Simulation summary

crystal & space group & case & functional & result \\
\hline
LaFClI & R3m, No. 160 & (0001)-plane biaxial strain: +1.5%, cell clamped out of plane & rVV10 & strain-induced change in total energy 4.890 meV per atom; average of the two in-plane principal stresses (tension taken as positive) 1.816 GPa \\
ordered AlAs$_{0.25}$Sb$_{0.75}$ & P$\bar{4}$m2, No. 115 & uniaxially strained by +2% along [100] & PBEsol & strain-induced change in total energy 2.698 meV per atom; axial stress under uniaxial loading (tensile positive) 1.574 GPa \\
bismuth oxyselenide & I4/mmm, No. 139 & under +1.5% shear between [001] and [110] & PET-MAD-S 1.6 (machine-learned potential) & strain-induced change in total energy 0.181 meV per atom; shearing stress 0.202 GPa \\
zinc-blende cadmium(II) selenide & - & biaxially strained by +1.2% in the (110) plane & Stillinger-Weber (force field) & strain-induced change in total energy 2.678 meV per atom; average of the two in-plane principal stresses (tension taken as positive) 1.276 GPa \\